Relaxed structures from a DFT study of ZrCl4 adsorbed on bare Si(111), with adatoms and rest atoms (2×2)

They can include metastable forms and reference structures, such as a clean host or a free molecule. Learned potentials proposed many of the starting structures, and made any amorphous part.

A slab (Cl4H12Si75Zr), relaxed in r2SCAN+rVV10 with the first 36 atoms held:
92
Lattice="13.3149 0 0 -6.6574 11.531 0 0 0 31" pbc="T T F"
H 2.221 0.004 5
H 8.894 0.004 5.002
H 5.543 1.939 5.002
H 12.199 1.91 5.002
H 2.236 3.848 5.002
H 8.879 3.847 5
H -1.115 5.782 5.002
H 5.541 5.754 5.002
H -4.421 7.691 5.002
H 2.221 7.691 5
H -1.116 9.598 5.002
H 5.543 9.626 5.002
Si 2.219 0 6.497
Si 8.877 0 6.497
Si -1.11 1.922 6.497
Si 5.548 1.922 6.497
Si 2.219 3.844 6.497
Si 8.877 3.844 6.497
Si -1.11 5.766 6.497
Si 5.548 5.766 6.497
Si -4.438 7.687 6.497
Si 2.219 7.687 6.497
Si -1.11 9.609 6.497
Si 5.548 9.609 6.497
Si 0 0 7.282
Si 6.657 0 7.282
Si 3.329 1.922 7.282
Si 9.986 1.922 7.282
Si 0 3.844 7.282
Si 6.657 3.844 7.282
Si -3.329 5.766 7.282
Si 3.329 5.766 7.282
Si 0 7.687 7.282
Si 6.657 7.687 7.282
Si -3.329 9.609 7.282
Si 3.329 9.609 7.282
Si 0.069 0 9.616
Si 3.289 1.863 9.631
Si 9.963 1.965 9.608
Si 6.72 3.846 9.626
Si 9.955 5.713 9.626
Si 3.299 5.838 9.635
Si 0.073 7.694 9.632
Si 3.297 9.55 9.616
Si -3.373 9.673 9.635
Si 0.016 3.845 9.663
Si 6.656 7.694 9.681
Si -0.006 11.519 9.663
Si 4.432 3.847 10.076
Si -2.217 7.695 10.076
Si 4.447 11.518 10.058
Si 4.451 0.003 10.524
Si 1.098 1.93 10.529
Si 7.762 1.904 10.471
Si -2.198 3.841 10.47
Si 1.103 5.758 10.524
Si 7.763 5.775 10.522
Si 4.455 7.7 10.543
Si 1.111 9.625 10.529
Si 7.75 9.602 10.543
Si 11.098 0.005 12.285
Si 4.426 3.865 12.346
Si -2.221 7.714 12.346
Si 4.29 0.005 12.932
Si 1.168 1.8 12.937
Si 7.795 1.942 12.856
Si 11.069 3.833 12.855
Si 7.795 5.726 12.944
Si 1.185 5.898 12.933
Si 1.192 9.502 12.938
Si 4.297 7.73 12.961
Si -5.509 9.754 12.961
Si 12.131 1.776 13.465
Si 5.476 2.026 13.46
Si 2.315 3.844 13.461
Si 5.458 5.687 13.493
Si -1.159 5.883 13.46
Si -4.319 7.728 13.493
Si -1.153 9.531 13.461
Si 5.449 9.785 13.523
Si 2.39 11.525 13.466
Si 8.901 3.806 13.744
Si 2.219 0.014 14.05
Si 2.211 7.696 14.05
Si 11.04 0.106 14.85
Si 4.426 3.834 14.753
Si -2.2 7.696 14.753
Zr 9.374 2.991 16.328
Cl 7.521 1.48 16.436
Cl -1.704 3.836 16.432
Cl 10.729 0.639 16.979
Cl 8.367 4.743 17.471

A slab (Cl4H12Si75Zr), relaxed in r2SCAN+rVV10 with the first 36 atoms held:
92
Lattice="13.3149 0 0 -6.6574 11.531 0 0 0 31" pbc="T T F"
H 2.221 0.004 5
H 8.894 0.004 5.002
H 5.543 1.939 5.002
H 12.199 1.91 5.002
H 2.236 3.848 5.002
H 8.879 3.847 5
H -1.115 5.782 5.002
H 5.541 5.754 5.002
H -4.421 7.691 5.002
H 2.221 7.691 5
H -1.116 9.598 5.002
H 5.543 9.626 5.002
Si 2.219 0 6.497
Si 8.877 0 6.497
Si -1.11 1.922 6.497
Si 5.548 1.922 6.497
Si 2.219 3.844 6.497
Si 8.877 3.844 6.497
Si -1.11 5.766 6.497
Si 5.548 5.766 6.497
Si -4.438 7.687 6.497
Si 2.219 7.687 6.497
Si -1.11 9.609 6.497
Si 5.548 9.609 6.497
Si 0 0 7.282
Si 6.657 0 7.282
Si 3.329 1.922 7.282
Si 9.986 1.922 7.282
Si 0 3.844 7.282
Si 6.657 3.844 7.282
Si -3.329 5.766 7.282
Si 3.329 5.766 7.282
Si 0 7.687 7.282
Si 6.657 7.687 7.282
Si -3.329 9.609 7.282
Si 3.329 9.609 7.282
Si 0.071 0.002 9.626
Si 3.293 1.862 9.625
Si 9.951 1.985 9.626
Si 6.729 3.845 9.626
Si 9.951 5.706 9.625
Si 3.294 5.829 9.626
Si 0.071 7.69 9.626
Si 3.294 9.55 9.625
Si -3.363 9.673 9.626
Si 6.658 0.002 9.666
Si 0.001 3.846 9.667
Si 6.658 7.689 9.667
Si 11.096 0.002 10.065
Si 4.438 3.845 10.062
Si -2.219 7.689 10.064
Si 4.455 0.003 10.518
Si 1.102 1.937 10.518
Si 7.759 1.91 10.518
Si -2.202 3.845 10.516
Si 1.102 5.755 10.517
Si 7.76 5.78 10.518
Si 4.454 7.69 10.517
Si 1.102 9.625 10.517
Si 7.759 9.597 10.516
Si 11.101 0.007 12.332
Si 4.441 3.851 12.329
Si -2.217 7.693 12.332
Si 4.298 0.005 12.921
Si 1.183 1.798 12.922
Si 7.84 2.047 12.922
Si 10.956 3.848 12.918
Si 7.844 5.643 12.922
Si 1.18 5.894 12.92
Si 4.296 7.694 12.92
Si 1.184 9.49 12.92
Si -5.476 9.733 12.919
Si 8.987 0.003 13.446
Si 12.154 1.833 13.449
Si 2.325 3.847 13.443
Si 5.498 5.68 13.443
Si -1.164 5.863 13.447
Si -4.328 7.689 13.449
Si -1.161 9.521 13.445
Si 5.495 9.707 13.448
Si 5.493 2.023 13.451
Si 8.883 3.844 14.031
Si 2.22 7.691 14.032
Si -4.437 11.529 14.03
Si 11.094 0.003 14.73
Si 4.429 3.867 14.725
Si -2.215 7.694 14.73
Cl 6.653 0.004 16.286
Cl 3.409 1.764 17.482
Cl 6.732 3.7 17.476
Zr 5.72 1.618 17.702
Cl 6.142 0.903 19.866

A slab (Cl4H12Si75Zr), relaxed in r2SCAN+rVV10 with the first 36 atoms held:
92
Lattice="13.3149 0 0 -6.6574 11.531 0 0 0 31" pbc="T T F"
H 2.221 0.004 5
H 8.894 0.004 5.002
H 5.543 1.939 5.002
H 12.199 1.91 5.002
H 2.236 3.848 5.002
H 8.879 3.847 5
H -1.115 5.782 5.002
H 5.541 5.754 5.002
H -4.421 7.691 5.002
H 2.221 7.691 5
H -1.116 9.598 5.002
H 5.543 9.626 5.002
Si 2.219 0 6.497
Si 8.877 0 6.497
Si -1.11 1.922 6.497
Si 5.548 1.922 6.497
Si 2.219 3.844 6.497
Si 8.877 3.844 6.497
Si -1.11 5.766 6.497
Si 5.548 5.766 6.497
Si -4.438 7.687 6.497
Si 2.219 7.687 6.497
Si -1.11 9.609 6.497
Si 5.548 9.609 6.497
Si 0 0 7.282
Si 6.657 0 7.282
Si 3.329 1.922 7.282
Si 9.986 1.922 7.282
Si 0 3.844 7.282
Si 6.657 3.844 7.282
Si -3.329 5.766 7.282
Si 3.329 5.766 7.282
Si 0 7.687 7.282
Si 6.657 7.687 7.282
Si -3.329 9.609 7.282
Si 3.329 9.609 7.282
Si 0.059 0.001 9.62
Si 3.309 1.865 9.627
Si 9.959 1.994 9.634
Si 6.732 3.845 9.626
Si 9.958 5.716 9.627
Si 3.295 5.832 9.623
Si 0.038 7.689 9.635
Si 3.294 9.547 9.622
Si -3.348 9.647 9.622
Si -0.007 3.864 9.662
Si 6.652 7.675 9.657
Si 0.017 11.529 9.664
Si 11.089 0 10.071
Si 4.444 3.853 10.07
Si -2.237 7.68 10.18
Si 1.101 1.946 10.468
Si 7.763 1.911 10.52
Si -2.201 3.856 10.543
Si 1.109 5.763 10.512
Si 7.763 5.776 10.514
Si 4.455 7.691 10.519
Si 1.107 9.615 10.511
Si 7.759 9.592 10.464
Si -2.192 11.52 10.497
Si 11.082 0.025 12.339
Si 4.454 3.861 12.339
Si -2.252 7.687 12.45
Si 7.763 9.591 12.846
Si 1.117 1.927 12.861
Si 7.854 2.057 12.925
Si 7.836 5.665 12.908
Si 1.188 5.91 12.905
Si 4.295 7.69 12.925
Si 1.206 9.489 12.904
Si -2.196 11.511 12.903
Si 10.975 3.893 12.958
Si 8.983 0.006 13.452
Si 12.115 1.843 13.474
Si 5.515 2.055 13.473
Si 2.353 3.888 13.462
Si 5.508 5.693 13.456
Si -1.12 5.897 13.522
Si -1.099 9.457 13.523
Si 5.463 9.71 13.469
Si -4.354 7.667 13.634
Si -4.442 11.519 13.564
Si 8.874 3.868 14.014
Si 2.225 7.694 14.031
Si 4.455 3.878 14.748
Si 4.436 11.524 14.749
Si -1.917 7.683 14.998
Cl -4.502 11.498 15.649
Cl 6.741 7.875 16.178
Zr -4.206 7.586 16.496
Cl 9.456 5.488 17.435
Cl -3.498 9.185 18.051
